According to r2SCAN on HSE06 geometries, Bi(Y) in C-type yttria (charge +1, spin 1/2, on the Y site with 6 O at a mean 2.28 Å, about S6 symmetry, nucleus: Y with 6 O at 2.28 to 2.30 Å, 5.31 Å from the atom with the most spin, mean of 6 alike) (remark: this charge is never the stable one; the isotropic part lacks core polarization) has an isotropic ⁸⁹Y hyperfine coupling a of -1.05 MHz and an axial ⁸⁹Y hyperfine coupling b (A∥ = a + 2b) of -0.07 MHz.